Formula & Space group & Case & Method & Remark & Result \\
\hline
L10 AuAg & P4/mmm & +1% biaxial strain in the (100) plane, other dimensions held & PBE & - & density of electronic states g(E) within roughly 0.2 eV on either side of the Fermi level 0.251 states/eV per atom; average Fermi velocity 11.36 10⁵ m/s; energy difference ΔE with respect to the unstrained lattice 2.729 meV atom⁻¹; mean in-plane stress σ$_{∥}$ (positive = tensile) 2.430 GPa \\
Sn$_{4}$C$_{3}$Ge & P3m1, no. 156 & P = 2 GPa & LDA & - & density of electronic states g(E) within roughly 0.2 eV on either side of the Fermi level 0.235 states/eV per atom \\
SrPbNb$_{2}$O$_{6}$ & P4/mmm, no. 123 & - & PBEsol & - & density of electronic states g(E) within roughly 0.2 eV on either side of the Fermi level 0.305 states/eV per atom \\
PbZnTe$_{2}$ & R$\bar{3}$m, no. 166 & - & vdW-DF-cx & - & density of electronic states g(E) within roughly 0.2 eV on either side of the Fermi level 0.149 states/eV per atom \\
LaMgGe & I4$_{1}$md, no. 109 & - & r2SCAN & - & density of electronic states g(E) within roughly 0.2 eV on either side of the Fermi level 0.695 states/eV per atom \\
FeNi$_{2}$Sn$_{3}$ & Cmmm, no. 65 & - & PBE & - & density of electronic states g(E) within roughly 0.2 eV on either side of the Fermi level 0.667 states/eV per atom \\
Ca$_{2}$SnPBr$_{3}$ & P4/mmm, no. 123 & +0.75% strain applied along the [100] axis & r2SCAN & - & density of electronic states g(E) within roughly 0.2 eV on either side of the Fermi level 0.083 states/eV per atom; energy difference ΔE with respect to the unstrained lattice 0.408 meV atom⁻¹; longitudinal stress in uniaxial tension (+) or compression (−) 0.630 GPa \\
Ni$_{3}$Cd$_{3}$AlAs & Pmm2, no. 25 & P = 5 GPa & PBEsol & - & density of electronic states g(E) within roughly 0.2 eV on either side of the Fermi level 0.358 states/eV per atom \\
Ge$_{2}$C$_{3}$ & R$\bar{3}$m, no. 166 & P = 3 GPa & LDA & - & density of electronic states g(E) within roughly 0.2 eV on either side of the Fermi level 0.166 states/eV per atom \\
SbIn & C2/m, no. 12 & lattice fixed to that of AgIn & SCAN & - & density of electronic states g(E) within roughly 0.2 eV on either side of the Fermi level 0.451 states/eV per atom; average Fermi velocity 14.56 10⁵ m/s \\
RhCo & R$\bar{3}$m, no. 166 & under biaxial strain of +3% in the (0001) plane & PBE & - & density of electronic states g(E) within roughly 0.2 eV on either side of the Fermi level 1.542 states/eV per atom; average Fermi velocity 3.330 10⁵ m/s; DOS spin polarization near E$_{F}$ -36.98 %; largest single-site spin moment (m$_{max}$) 1.940 μB; mean in-plane stress σ$_{∥}$ (positive = tensile) 11.50 GPa \\
HfCrN$_{2}$ & P$\bar{6}$m2, no. 187 & lattice fixed to that of HfWN$_{2}$ & PBE & doubtful & density of electronic states g(E) within roughly 0.2 eV on either side of the Fermi level 0.415 states/eV per atom; average Fermi velocity 1.496 10⁵ m/s \\
CaLi$_{2}$ & I4/mmm, no. 139 & - & PBEsol & - & density of electronic states g(E) within roughly 0.2 eV on either side of the Fermi level 0.797 states/eV per atom \\
MoTa$_{2}$ & P$\bar{3}$m1, no. 164 & - & LDA & - & density of electronic states g(E) within roughly 0.2 eV on either side of the Fermi level 0.902 states/eV per atom \\
Cu$_{2}$AgF$_{3}$ & P$\bar{3}$m1, no. 164 & - & PBEsol & doubtful & density of electronic states g(E) within roughly 0.2 eV on either side of the Fermi level 0.629 states/eV per atom; DOS spin polarization near E$_{F}$ -61.88 % \\
Ba$_{2}$TiTaO$_{6}$ & P4/mmm, no. 123 & - & r2SCAN & - & density of electronic states g(E) within roughly 0.2 eV on either side of the Fermi level 0.229 states/eV per atom \\